Calculated properties

PBE predicts that TeO2 (tellurium dioxide) (P21/c, monoclinic) has a magnetization M of 0.00 μB per atom.
r²SCAN gives NaPd7H2 (Fm-3m) (remark: the magnetic order is undecided) a magnetization M of 0.06 μB per atom.
r²SCAN predicts that Ba1 Nb2 O5 (Pmma, orthorhombic) has a volume of 12.9 Å³/atom.
r2SCAN+rVV10 gives K2PdH4 (I4/mmm) a volume of 18.0 Å³/atom.
linear response in PBEsol predicts that NbP (niobium phosphide) (P63/mmc, hexagonal) has a λ of 0.32.
r²SCAN gives ordered Mg0.5Zn0.5Se2C2N2 (R3, rhombohedral) an E_form of 0.09 eV atom⁻¹.
PBE predicts that Mg3O (P63/mmc) has an E_form of -1.14 eV atom⁻¹.
r²SCAN predicts that Al1 Be1 Re3 Si4 (C2, monoclinic) has a magnetization M of 0.00 μB per atom.
r²SCAN gives Pd3 Sr1 Zn2 (P6/mmm, hexagonal) an intrinsic resistivity at 300 K of 7.4 μΩ-cm.
r²SCAN predicts that Pt1 Th1 (Cmcm, orthorhombic) has a degree of current spin polarization (negative when minority-spin dominated) of 0.0 %, a minimum plasma frequency over all directions of 4.64 eV, a highest Drude plasma frequency along any direction of 5.28 eV, a ρλ figure of merit of 12.8 10⁻¹⁶ Ω m², a resistivity–mean free path product along the most favorable axis of 11.8 10⁻¹⁶ Ω m² and a resistivity scaling figure of merit ρ0 × λ (worst axis) of 15.2 10⁻¹⁶ Ω m².
G₀W₀@r2SCAN gives Hg2WO4 (mercurous tungstate) (C2/c, monoclinic) (start: r²SCAN) a lowest direct r2SCAN+G0W0 bandgap of 3.17 eV and a direct QP gap minus fundamental QP gap (G_0W_0 from r2SCAN) of 0.15 eV.
isotropic Eliashberg theory in r2SCAN predicts that In1 Li7 (Fm-3m, cubic) has a r2SCAN superconducting transition temperature from isotropic Eliashberg theory of 1.3 K.